First-principles data

Co₂Fe₂Ni₃ (space group Cm, monoclinic), same cell size and shape as Co₂Pd₂Ni₃ by HSE -> net spin moment 1.9 μ_B/atom
MnTe (space group P6₃/mmc, hexagonal), biaxially strained by -1% in the (0001) plane by r²SCAN -> net spin moment 0.0 μ_B/atom